Simulation summary

Within DFT (r2SCAN), an extra Pb atom in amorphous Al2O3 (charge +1, mean over cells' lowest sites) (remark: this method missed its lab check; a learned potential made the glass) is found to have a nearest-neighbor distance of Pb of 2.40 Å.